[PET-OMAD-S (machine-learned potential)] Ba4S3O (Pm-3m): θ_D^el = 257.5 K
[DFT (PBEsol)] NbHfN2 (P-6m2): θ_D^el = 601.7 K